Nb3MoO6 (R3) by PET-OMat-S (machine-learned potential) (remark: without LO-TO splitting) -> highest zone-center phonon 575 cm-1
CaCl2, sheet, -1.2% biaxial strain in its plane by r2SCAN -> calculated band gap 6.4 eV
Ta2NbN3 (Pmm2) by PBEsol -> formation energy -1.4 eV/atom
NdPt2Si2 (I4/mmm) by PET-OMat-S (machine-learned potential) -> volume 18 Å³/atom